RuPd7 [Fm-3m], neutral O interstitial, 32-atom cell
functional: r2SCAN
density of states within about 0.4 eV of the Fermi level: 1.479 states/eV per atom